Calculated properties

CuAu11Si2 [Immm], mid pair by r²SCAN -> minimum distance between the two copper atoms 4.162 angstrom